DFT results

NaIn3P2Te2 (space group P-4m2), -3% biaxial strain in the (001) plane by CHGNet 0.3.0+D3(BJ) (machine-learned potential) -> E_strain 1.739 meV/atom, average in-plane stress (tensile positive) -0.275 GPa
AlIn2P2As (space group P3m1), biaxial ε∥ = -0.5%, (0001) plane by r2SCAN -> E_strain 0.614 meV/atom, average in-plane stress (tensile positive) -0.782 GPa
GaCdAsS (space group R3m), biaxial ε∥ = -2%, (0001) plane by LDA -> E_strain 8.345 meV/atom, average in-plane stress (tensile positive) -2.936 GPa
AlGa2As3 (space group I-4m2), biaxial ε∥ = +1%, (001) plane by PET-OMAD-S (machine-learned potential) -> E_strain 1.373 meV/atom, average in-plane stress (tensile positive) 0.956 GPa
6H-SiC (space group P63mc), -1% biaxial strain in the (10-10) plane by Tersoff (force field) -> E_strain 3.706 meV/atom, average in-plane stress (tensile positive) -5.991 GPa
CsH2I (space group Pmmn), (001) biaxial strain, ε∥ = +2.4%, ε⊥ = 0 by PET-OMAD-S (machine-learned potential) -> E_strain 2.131 meV/atom, average in-plane stress (tensile positive) 0.448 GPa
Ga3B4P7 (space group I-4m2), biaxial ε∥ = -2%, (100) plane by MACE-MPA-0 (machine-learned potential) -> E_strain 8.140 meV/atom, average in-plane stress (tensile positive) -4.423 GPa
VLiTe2 (space group P6_3/mmc), biaxial ε∥ = +2%, (0001) plane by r2SCAN -> E_strain 6.271 meV/atom, average in-plane stress (tensile positive) 2.265 GPa